PET-OMAD-S (machine-learned potential) gives paraelectric lithium niobate (+1.5% biaxial strain in the (0001) plane) an elastic strain energy of 3.696 meV/atom and an average in-plane normal stress (+ tensile, − compressive) of 3.651 GPa.

PBE+D3 gives gallium nitride (GaN) an orientationally averaged effective hole mass (harmonic average) of 0.417 m_0. Measurements on it find a hole mass of 0.6 m_e (300 K).